First-principles data

crystal & symmetry & theory & result \\
\hline
RbTcHCl6 & P1 & r2SCAN+rVV10 & electron effective mass for density of states calculations 10 m_0; effective density of states for electrons at T = 300 K 8.2e+20 per cm³; spacing of the two lowest conduction bands in the spin channel of the CBM 0.07 eV; effective mass (holes) 5.5 m_0; mdh* 5.1 m_0; valence band effective density of states Nv at 300 K 2.9e+20 per cm³ \\
Rb4Au2BiP & Amm2 & r2SCAN+rVV10 & electron effective mass for density of states calculations 0.51 m_0; effective density of states for electrons at T = 300 K 9.2e+18 per cm³; gap to the next-higher conduction band 0.11 eV; effective mass (holes) 1.8 m_0; mdh* 1.7 m_0; valence band effective density of states Nv at 300 K 5.7e+19 per cm³ \\
C3H12N12O2 & P-1 & r2SCAN+rVV10 & electron effective mass for density of states calculations 5.8 m_0; effective density of states for electrons at T = 300 K 3.5e+20 per cm³; gap to the next-higher conduction band 0.05 eV; mdh* 19 m_0; valence band effective density of states Nv at 300 K 2.1e+21 per cm³; splitting of the top two valence bands 0.04 eV \\
Ba3Gd(BO3)3 & R-3 & r²SCAN & electron effective mass for density of states calculations 20 m_0; effective density of states for electrons at T = 300 K 2.2e+21 per cm³; spacing of the two lowest conduction bands in the spin channel of the CBM 0.08 eV; energy separation to the opposite-spin conduction band minimum 0.70 eV; effective mass (holes) 6.2 m_0; mdh* 9.7 m_0 \\